Task: estimate the r2SCAN+rVV10 result for Y₆TeSe₅ (C2/m).
Answer: nearest neighbours (Y–Se) 2.77 Å and nearest neighbours (Y–Te) 3.05 Å

Q: What does r2SCAN give for Sn2TaNbS4 (P-6m2)?
A: The states at the Fermi level is 0.27 per eV per atom.

Q: What does r2SCAN+rVV10 give for LaY₂ScS₆ (R3)?
A: The mean Bader charge (La) is 1.95 e, the mean Bader charge (Y) is 2.05 e, the mean Bader charge (Sc) is 1.91 e and the mean Bader charge (S) is -1.33 e.

Task: estimate the r2SCAN result for FeAl2 (Fd-3m).
Answer: reflectance (450 nm) 47 %, reflectance (550 nm) 53 %, reflectance (633 nm) 54 % and reflectance (650 nm) 52 %

Q: What does r2SCAN give for K₂CrWN₄ (P1)?
A: The distance to the next valence band of its spin is 0.36 eV.

Task: estimate the r2SCAN+U result for LiCoGeO₄ (Imma).
Answer: volume 9.3 Å³/atom

Task: estimate the r2SCAN result for Sc₄ZrIn₃ (I4/mmm).
Answer: volume 22.5 Å³/atom

Q: What does r2SCAN+rVV10 give for C₉H₁₄O₆ (P2₁)?
A: The hole mass (along a) is 5.6 m_e and the hole mass (along b) is 8.2 m_e.

Q: What does r2SCAN+rVV10 give for Sn₂I₃Br (P3̄m1)?
A: The band centre from the valence band top (filled shells, Br 4p) is -2.74 eV.

Task: estimate the r2SCAN+U result for MnIn₃O₆ (R3̄).
Answer: electron density of states mass 0.24 m_e, effective density of conduction states at 300 K 3e+18 per cm³, distance to the next conduction band of its spin 0.12 eV, distance to the conduction bottom of the other spin 0.08 eV, hole mass 5.9 m_e and hole density of states mass 5.4 m_e

Task: estimate the r2SCAN result for Mg2Pt2Ge (C2/c).
Answer: resistivity times mean free path along worst axis 24.8 ×10⁻¹⁶ Ω m²

Task: estimate the r2SCAN result for Ti₅V₈ (R3̄m).
Answer: resistivity times mean free path along worst axis 32.8 ×10⁻¹⁶ Ω m² and spin polarisation of current 1 %

Q: What does r2SCAN give for Ca₂Pd₂AgAu₅ (P4/mbm)?
A: The calculated band gap with spin-orbit coupling is 0.00 eV.

Task: estimate the r2SCAN+U result for K₂Fe(TeO₄)₂·2H₂O (P1̄).
Answer: electrons per atom (filled shells, Te 5s) 0.7, band centre from the valence band top (filled shells, Te 5s) -10.19 eV, electrons per atom (filled shells, Te 5p) 1.4, band centre from the valence band top (filled shells, Te 5p) -5.98 eV, electrons per atom (filled shells, O 2p) 5.0 and band centre from the valence band top (filled shells, O 2p) -4.00 eV

Q: What does r2SCAN give for CaFeRhP₂ (I4̄m2)?
A: The shear modulus is 65.2 GPa, the Young's modulus is 159 GPa, the Poisson ratio is 0.22, the density is 5.58 g/cm³, the hydrostatic bulk modulus is 89.2 GPa and the universal anisotropy index is 0.46.

Task: estimate the r2SCAN result for Ba₃Ag₈Zn₃ (Immm).
Answer: reflectance (450 nm) 64 %, reflectance (550 nm) 66 %, reflectance (633 nm) 67 % and reflectance (650 nm) 67 %

Task: estimate the r2SCAN shifted to the HSE06 gap + spin-orbit coupling result for bismuth selenobromide (BiSeBr) (Pnma).
Answer: calculated onset above band gap 0.27 eV, onset of direct absorption at 10 per μm 2.29 eV, direct absorption at 589 nm 6.1 per μm and efficiency of an ideal solar cell 0.5 μm thick by direct absorption 23.5 %

Q: What does r2SCAN give for CrSi2-type niobium digermanide?
A: The states at the Fermi level per eV per atom of its element (Nb 4d) is 0.99, the states at the Fermi level per eV per atom of its element (Ge 4s) is 0.033 and the states at the Fermi level per eV per atom of its element (Ge 4p) is 0.16.

Task: estimate the r2SCAN result for La₂NiRh₄As₃ (P4̄m2).
Answer: log moment slope with log volume 4.62 and hydrostatic bulk modulus 146 GPa

Task: estimate the r2SCAN result for V-phase Sc₂AlSi₂.
Answer: mean Bader charge (Sc) 1.46 e, mean Bader charge (Al) 1.00 e and mean Bader charge (Si) -1.96 e

Task: estimate the r2SCAN+rVV10 result for Cs₂TlInCl₆ (Fm3̄m).
Answer: volume 33.1 Å³/atom

Task: estimate the HSE06 result for Mn3Cr3Nb2O16 (P1).
Answer: calculated least direct gap 1.98 eV

Q: What does r2SCAN give for BaHfZn4 (P6/mmm)?
A: The interband ε2 (0.5 eV) is 44, the interband ε2 (0.75 eV) is 25, the interband ε2 (1 eV) is 18, the interband ε2 (1.25 eV) is 18, the interband ε2 (1.5 eV) is 17 and the interband ε2 (2 eV) is 18.

Q: What does r2SCAN give for Bi2Cu2ZrO4S2 (I4/mmm)?
A: The bulk over shear modulus is 2.26, the longitudinal sound speed is 4.94 km/s, the transverse sound speed is 2.60 km/s, the mean sound speed is 2.91 km/s, the Debye temperature is 355 K and the minimum lattice thermal conductivity is 0.95 W/(m K).

Q: What does r2SCAN+rVV10 give for Ca₂YAgTe₄ (P2/m)?
A: The band centre from the valence band top (filled shells, Te 5p) is -2.34 eV.

Task: estimate the r2SCAN result for KPt₆AgB₂ (P6/mmm).
Answer: permittivity at 633 nm (ε1) -10 and permittivity at 633 nm (ε2) 16

Task: estimate the r2SCAN result for NaAcNbN3 (C2/c).
Answer: electron mass (at 13° from [101]) 0.33 m_e, electron mass (at 12° from [10−1]) 0.68 m_e and electron mass (along b) 1.0 m_e

Task: estimate the r2SCAN result for tetragonal arsenic pentoxide.
Answer: electrons per atom (filled shells, As 4s) 0.6, band centre from the valence band top (filled shells, As 4s) -10.15 eV, electrons per atom (filled shells, As 4p) 1.2, band centre from the valence band top (filled shells, As 4p) -6.02 eV, electrons per atom (filled shells, O 2p) 4.9 and band centre from the valence band top (filled shells, O 2p) -2.93 eV

Task: estimate the r2SCAN result for HfRh (Pnma).
Answer: absorption of a small sphere in water (400 to 700 nm) 12 μm²/μm³ and absorption of a small sphere in water (700 to 1350 nm) 5.6 μm²/μm³

Task: estimate the r2SCAN result for MgCoNi (Amm2).
Answer: plasma frequency 4.76 eV, rms Fermi velocity 4.35 ×10⁵ m/s, resistivity times mean free path 11.2 ×10⁻¹⁶ Ω m², lowest plasma frequency 4.48 eV, highest plasma frequency 4.94 eV and resistivity times mean free path along best axis 9.79 ×10⁻¹⁶ Ω m²

Q: What does r2SCAN+rVV10 give for RbP₁₅ (P1̄)?
A: The field gradient Vzz (Rb) is -3.75 ×10²¹ V/m², the field gradient's asymmetry (Rb) is 0.38, the quadrupole coupling size (Rb) is 12.1 MHz and the highest NQR line (Rb) is 6.20 MHz.

Q: What does HSE06 give for C18H16Ge (C2/c)?
A: The calculated least direct gap is 4.45 eV and the calculated band gap with spin-orbit coupling is 4.43 eV.